First-principles data

Hf6Co5 (Immm) was studied in r2SCAN, where its mean Bader basin volume (Hf) equals 15.2 Å³ and its mean Bader basin volume (Co) equals 18.7 Å³.
C4H2ClN3O2 (Pna2_1) was studied in r²SCAN+rVV10, where its mean Bader basin volume (C) equals 8.1 Å³, its mean Bader basin volume (H) equals 5.1 Å³, its mean Bader basin volume (O) equals 15.4 Å³, its mean Bader basin volume (N) equals 12.7 Å³ and its mean Bader basin volume (Cl) equals 27.8 Å³.
CrNi6Zn3 (P2_1/m) was studied in r2SCAN, where its mean Bader basin volume (Cr) equals 10.2 Å³, its mean Bader basin volume (Ni) equals 11.8 Å³ and its mean Bader basin volume (Zn) equals 11.0 Å³.
Within r2SCAN, Sc3HfIn4 (Pmma) is found to have a mean Bader basin volume (Sc) of 13.7 Å³, a mean Bader basin volume (Hf) of 20.9 Å³ and a mean Bader basin volume (In) of 28.7 Å³.
Within r2SCAN, LaMg2In (P4/mmm) is found to have a mean Bader basin volume (La) of 27.5 Å³, a mean Bader basin volume (Mg) of 19.1 Å³ and a mean Bader basin volume (In) of 43.8 Å³.
Zr4AlC2Se (P-6m2) was studied in r2SCAN, where its mean Bader basin volume (Zr) equals 13.9 Å³, its mean Bader basin volume (Al) equals 26.8 Å³, its mean Bader basin volume (C) equals 15.1 Å³ and its mean Bader basin volume (Se) equals 23.3 Å³.
La2In2Ge (Cmcm) was studied in r2SCAN, where its mean Bader basin volume (La) equals 26.3 Å³, its mean Bader basin volume (In) equals 29.4 Å³ and its mean Bader basin volume (Ge) equals 32.2 Å³.
Ta3Te2 (I4/mmm) was studied in r²SCAN+rVV10, where its mean Bader basin volume (Ta) equals 16.9 Å³ and its mean Bader basin volume (Te) equals 30.5 Å³.
Sr3AlP3 (Pnma) was studied in r²SCAN+rVV10, where its mean Bader basin volume (Sr) equals 19.8 Å³, its mean Bader basin volume (Al) equals 7.5 Å³ and its mean Bader basin volume (P) equals 38.5 Å³.
Within r²SCAN+U, Fe2GaO4 (C2/c) is found to have a mean Bader basin volume (Fe) of 8.1 Å³, a mean Bader basin volume (Ga) of 8.9 Å³ and a mean Bader basin volume (O) of 12.3 Å³.
Within r²SCAN+rVV10, Ba2S (P4_2/mnm) is found to have a mean Bader basin volume (Ba) of 46.0 Å³ and a mean Bader basin volume (S) of 36.8 Å³.
Li2TlRhF6 (C2/c) was studied in r2SCAN, where its mean Bader basin volume (Li) equals 3.1 Å³, its mean Bader basin volume (Tl) equals 29.1 Å³, its mean Bader basin volume (Rh) equals 12.1 Å³ and its mean Bader basin volume (F) equals 14.4 Å³.
Within r2SCAN, Y3Au4Si2 (C2/m) is found to have a mean Bader basin volume (Y) of 15.1 Å³, a mean Bader basin volume (Au) of 26.0 Å³ and a mean Bader basin volume (Si) of 19.3 Å³.
Within r2SCAN, Rb3YSb2O6 (P-3m1) is found to have a mean Bader basin volume (Rb) of 25.1 Å³, a mean Bader basin volume (Y) of 12.6 Å³, a mean Bader basin volume (Sb) of 27.4 Å³ and a mean Bader basin volume (O) of 16.6 Å³.
RbPaCl5 (C2/c) was studied in r²SCAN+rVV10, where its mean Bader basin volume (Rb) equals 29.1 Å³, its mean Bader basin volume (Pa) equals 19.9 Å³ and its mean Bader basin volume (Cl) equals 34.1 Å³.
CaYB (Cmcm) was studied in r2SCAN, where its mean Bader basin volume (Ca) equals 23.5 Å³, its mean Bader basin volume (Y) equals 26.1 Å³ and its mean Bader basin volume (B) equals 16.6 Å³.
Within r²SCAN+U, Co2As2O7 (P-1) is found to have a mean Bader basin volume (Co) of 9.8 Å³, a mean Bader basin volume (As) of 7.3 Å³ and a mean Bader basin volume (O) of 13.7 Å³.
Within r2SCAN, Y6Zn5Sn (Immm) is found to have a mean Bader basin volume (Y) of 17.7 Å³, a mean Bader basin volume (Zn) of 27.4 Å³ and a mean Bader basin volume (Sn) of 36.5 Å³.
Within r²SCAN+U, Cr3(P2O7)2 (P-1) is found to have a mean Bader basin volume (Cr) of 8.9 Å³, a mean Bader basin volume (P) of 2.7 Å³ and a mean Bader basin volume (O) of 14.1 Å³.
Zr4CoAu (P4/mcc) was studied in r2SCAN, where its mean Bader basin volume (Zr) equals 18.6 Å³, its mean Bader basin volume (Co) equals 19.7 Å³ and its mean Bader basin volume (Au) equals 24.7 Å³.
Within r2SCAN, BaSrIn (Pnma) is found to have a mean Bader basin volume (Ba) of 35.1 Å³, a mean Bader basin volume (Sr) of 27.2 Å³ and a mean Bader basin volume (In) of 63.9 Å³.
Y2Cu3Au (Imm2) was studied in r2SCAN, where its mean Bader basin volume (Y) equals 16.0 Å³, its mean Bader basin volume (Cu) equals 19.2 Å³ and its mean Bader basin volume (Au) equals 27.7 Å³.
Within r²SCAN+rVV10, Zr3Bi2Sb (Cmcm) is found to have a mean Bader basin volume (Zr) of 17.9 Å³, a mean Bader basin volume (Bi) of 30.8 Å³ and a mean Bader basin volume (Sb) of 31.6 Å³.
Within r2SCAN, ScCo2 (Fd-3m) is found to have a mean Bader basin volume (Sc) of 10.7 Å³ and a mean Bader basin volume (Co) of 15.2 Å³.
SrPd4Ga8 (I4/mmm) was studied in r2SCAN, where its mean Bader basin volume (Sr) equals 17.4 Å³, its mean Bader basin volume (Pd) equals 18.4 Å³ and its mean Bader basin volume (Ga) equals 15.8 Å³.
Mg6PdAg2 (P-3m1) was studied in r2SCAN, where its mean Bader basin volume (Mg) equals 8.2 Å³, its mean Bader basin volume (Pd) equals 32.7 Å³ and its mean Bader basin volume (Ag) equals 43.0 Å³.
NbS2 (R-3m) was studied in r²SCAN+rVV10, where its mean Bader basin volume (Nb) equals 12.1 Å³ and its mean Bader basin volume (S) equals 23.5 Å³.
Within r²SCAN+rVV10, Cs5InCl6 (C2/m) is found to have a mean Bader basin volume (Cs) of 39.5 Å³, a mean Bader basin volume (In) of 34.1 Å³ and a mean Bader basin volume (Cl) of 38.4 Å³.
Within r2SCAN, CaMgIn (Pnma) is found to have a mean Bader basin volume (Ca) of 16.6 Å³, a mean Bader basin volume (Mg) of 10.9 Å³ and a mean Bader basin volume (In) of 55.1 Å³.
Within r2SCAN, Ca2Ag2F7 (C2/m) is found to have a mean Bader basin volume (Ag) of 19.4 Å³, a mean Bader basin volume (Ca) of 11.5 Å³ and a mean Bader basin volume (F) of 14.5 Å³.
CaMg6ZnO8 (P4/mmm) was studied in r2SCAN, where its mean Bader basin volume (Ca) equals 9.6 Å³, its mean Bader basin volume (Mg) equals 4.7 Å³, its mean Bader basin volume (Zn) equals 9.0 Å³ and its mean Bader basin volume (O) equals 14.2 Å³.
Y10Sn3Te3 (P-62m) was studied in r2SCAN, where its mean Bader basin volume (Y) equals 20.6 Å³, its mean Bader basin volume (Sn) equals 41.5 Å³ and its mean Bader basin volume (Te) equals 38.8 Å³.